Cd2 Mg1 Se4 Zn1 (Pm, #6)
functional: r²SCAN
shortest distance from Mg to its first shell of neighbours: 2.566 Å
longest distance from Mg to its first shell of neighbours: 2.624 Å

ordered Mg$_{0.5}$Zn$_{0.5}$O (C2/m, #12)
functional: r²SCAN
shortest distance from Mg to its first shell of neighbours: 2.099 Å
longest distance from Mg to its first shell of neighbours: 2.113 Å